Calculated properties

DD-PBE0 on HSE06 geometries gives Li on Al's site next to Ti on Al's site in wurtzite AlN (space group P63mc) (charge -2, spin 1/2, about Cs symmetry, nucleus: Al with 4 N at 1.83 to 1.90 Å, 2.95 Å from the atom with the most spin, mean of 2 alike) a quadrupole coupling eQVzz/h of ²⁷Al of -6.06 MHz and a net spin on the atom (in its Voronoi cell) of 0.005 electrons.